First-principles data

BiAuO₂ (space group P3m1) | GGA-PBE | cell volume per atom: 18.8 Å³ per atom